{"compound": "parallel bilayer of GaSe-type InS in AbbA BccB stacking", "system": "stacking listed bottom to top, anions in uppercase", "method": "r²SCAN+rVV10", "d_int (distance between the layers' facing atomic planes) [angstrom]": 3.006, "rigid-layer shear (C) mode frequency [cm⁻¹]": 15.4, "rigid-layer LBM frequency [cm⁻¹]": 26.7}
{"compound": "bilayer of H-WSTe (Te-W-S from the bottom) on H-WSTe (S-W-Te from the bottom) in AbA BaB stacking", "system": "stacking listed bottom to top, anions in uppercase", "method": "LDA", "remark": "not checked against measurements", "d_int (distance between the layers' facing atomic planes) [angstrom]": 3.369, "rigid-layer shear (C) mode frequency [cm⁻¹]": 21.3, "rigid-layer LBM frequency [cm⁻¹]": 27.2}
{"compound": "bilayer of GaSe-type GaInTe2 (Te-Ga-In-Te from the bottom) on GaSe-type GaInTe2 (Te-In-Ga-Te from the bottom) in AbbA BccB stacking", "system": "stacking listed bottom to top, anions in uppercase", "method": "optB86b-vdW", "remark": "not checked against measurements; sensitive to the choice of valence shells", "d_int (distance between the layers' facing atomic planes) [angstrom]": 3.326}
{"compound": "antiparallel-oriented InS-on-ZrSe2 heterobilayer (GaSe-type InS), AbC-AccA", "system": "stacking order: bottom → top, anions: uppercase, in-plane lattices: strained to match", "method": "r²SCAN+rVV10", "remark": "not checked against measurements", "d_int (distance between the layers' facing atomic planes) [angstrom]": 3.083, "electrostatic potential step Δφ across the slab (vacuum above minus below) [mV]": -17.8, "rigid-layer shear (C) mode frequency [cm⁻¹]": 14.8, "rigid-layer LBM frequency [cm⁻¹]": 29.2, "sheet density of electrons donated by the lower layer to the upper layer [×10¹² cm⁻²]": 0.48}
{"compound": "parallel AbC BcA-stacked bilayer CaCl2 (CdI2-type)", "system": "stacking listed bottom to top, anions in uppercase", "method": "r²SCAN+rVV10", "d_int (distance between the layers' facing atomic planes) [angstrom]": 2.895, "rigid-layer shear (C) mode frequency [cm⁻¹]": 25.1, "rigid-layer LBM frequency [cm⁻¹]": 40.2}
{"compound": "a bilayer of GaSe-type Ga2SeTe (Se-Ga-Ga-Te from the bottom) in AbbA CaaC stacking", "system": "sites lettered from the bottom, anions in capitals", "method": "r²SCAN+rVV10", "d_int (distance between the layers' facing atomic planes) [angstrom]": 3.449, "rigid-layer shear (C) mode frequency [cm⁻¹]": 11.7, "rigid-layer LBM frequency [cm⁻¹]": 22.3}
{"compound": "bilayer of HfSSe (S-Hf-Se from the bottom) in AbC AcB stacking", "system": "stacking listed bottom to top, anions in uppercase", "method": "optB86b-vdW", "remark": "not checked against measurements; sensitive to the choice of valence shells", "d_int (distance between the layers' facing atomic planes) [angstrom]": 3.088}
{"compound": "a bilayer of BiTeCl (Te-Bi-Cl from the bottom) in AbC AbC stacking", "system": "sites lettered from the bottom, anions in capitals", "method": "LDA", "remark": "not checked against measurements", "d_int (distance between the layers' facing atomic planes) [angstrom]": 2.789, "electrostatic potential step Δφ across the slab (vacuum above minus below) [mV]": -1717.1, "rigid-layer shear (C) mode frequency [cm⁻¹]": 15.6, "rigid-layer LBM frequency [cm⁻¹]": 24.5}